Crystal, Symmetry, Case, Functional, Result
iron(IV) fluoride, I41/amd, -, r2SCAN+U, magnetization M 0.00 μB per atom
Mn3Pd, R-3m, (01-15) surface, r²SCAN, surface energy 1.66 J/m²